First-principles data

Task: estimate the r2SCAN+rVV10 result for the reaction Ta-O + CH3OH → Ta-OCH3 + H-O of one molecule with one Ta-O bond in amorphous Ta2O5 (at one 1.9 Å bond picked for a low transition state, with the attacked Ta bonded to 6 O, and the leaving O to 2 Ta at an angle of 130° to the bond, at the transition state) (remark: a learned potential made the glass; other bonds change too; the attacked bond doesn't fully break).
Answer: Bader charge on Ta at the site of attack 2.96 e, Bader charge q(O) of the leaving atom -1.25 e, Bader charge on the O atom of the molecule -1.22 e and atoms-in-molecules (AIM) net charge of the transferred hydrogen 0.64 e